formula; space group; system; method; result
carbon; Fd-3m; As in an interstitial position, q = +2, 1 unpaired spin; DFT-r2SCAN; "distance from As to C (the 2 nearest C) 1.76 Å; stretching force constant between As and C (the 2 nearest C) 30.1 eV/Å²; distance from As to C (the 3rd nearest C) 1.76 Å; stretching force constant between As and C (the 3rd nearest C) 25.3 eV/Å²; distance from As to C (the 4th nearest C) 1.79 Å; stretching force constant between As and C (the 4th nearest C) 25.2 eV/Å²"
zincblende silicon carbide; -; As in an interstitial position, defect charge of +5; DFT-HSE06; "distance from As to C (the nearest C) 1.90 Å; stretching force constant between As and C (the nearest C) 13.0 eV/Å²; distance from As to C (the 2nd to 4th nearest C) 1.92 Å; stretching force constant between As and C (the 2nd to 4th nearest C) 12.1 eV/Å²"